Simulation summary

At the SevenNet-l3i5 (machine-learned potential) level, Al2Ga3InP6 [Pm] shows a volume per atom of 21.7 Å³ per atom. According to DFT-PBE, InTlCu2Se4 [I-4] (uniaxially strained by -2.4% along [001]) has an average transverse strain of 0.951 %. At the DFT-PBE level, Sc2TaBiN4 [P-6m2] shows a ρ_calc of 8.996 g/cm3, an average distance from each atom to its closest neighbor of 2.262 angstrom, an a-axis length of 3.188 angstrom, a lattice parameter c of 11.24 angstrom and a ⟨d⟩ from the Bi site to its 6 NNs of 2.559 angstrom. According to DFT-PBEsol, CoVSi [Pnma] (remark: doubtful: the average over energy may be far from the value at the Fermi level itself, and can even change the other way) has a D(E) averaged from about 0.4 eV below to about 0.4 eV above E_F of 0.745 states/eV per atom. At the DFT-PBE level, Al2AsSb [R3m] (uniaxially strained by +3% along [11-20]) shows a strain-induced change in total energy of 6.069 meV/atom and a σ_uniaxial (tensile > 0) of 2.402 GPa. According to DFT-r2SCAN, Zr2CaPbO6 [P4/mmm] has a ρ_calc of 6.167 g/cm3, an average distance from each atom to its closest neighbor of 2.229 angstrom, an a-axis length of 4.135 angstrom, a lattice parameter c of 8.279 angstrom and a ⟨d⟩ from the Pb site to its 12 NNs of 2.966 angstrom. At the AM05 level, Si2GeP4 [P21/m] (+4.5% uniaxial deformation along [001], cell otherwise fixed) shows a calculated VBM–CBM gap of 0.00 eV. According to DFT-PBEsol, Al3GaSc2N6 [Cm] (uniaxially strained by -1% along [001]) has a strain-induced change in total energy of 0.788 meV/atom and a σ_uniaxial (tensile > 0) of -2.069 GPa. At the DFT-HSE06 level, Cd2HgS2Se [P3m1] (fixed HgZn2S2Se cell) shows a calculated VBM–CBM gap of 1.42 eV. According to DFT-PBEsol, Ca2Hg2AsSb [P4mm] has a ΔH_f of -0.62 eV per atom. According to PET-OMat-S (machine-learned potential), GaTa [P4/mmm] (remark: without LO-TO splitting) has a top zone-centre optical mode of 218 cm-1. According to DFT (LDA), Sb2O3 (antimony trioxide) [Fd-3m] has a harmonic mean of the directional hole effective masses of 1.829 m0. According to rev-vdW-DF2, h-boron nitride (uniaxially strained by +1.2% along [1-100]) has a calculated VBM–CBM gap of 3.44 eV. In the lab, unstrained BN (hexagonal, P63/mmc) shows a band gap of 6.4 eV (approximate). According to DFT-PBE, ScInAl2O6 [R3] has a calculated direct gap E_g,dir of 3.634 eV. At the LAK level, ReWO6 [P4/mmm] shows a volume per atom of 13.7 Å³ per atom. According to MACE-MPA-0 (machine-learned potential), Pb2SnTiO6 [P4mm] (started as Cm) has a ΔH_f of -2.00 eV per atom.